First-principles data

1. PbSeSnTe in P21/m: r2SCAN mass density 7.145 g/cm3, avg. NN distance rNN 3.057 Å, unit-cell parameter a 7.676 Å, b-axis lattice constant 4.439 Å, c lattice constant 7.705 Å, β angle of the conventional unit cell 109.5 °
2. In3NP2Sc6 in C2/m: LDA (remark: doubtful: it includes the strain energy of another functional's geometry) heat of formation -1.13 eV per atom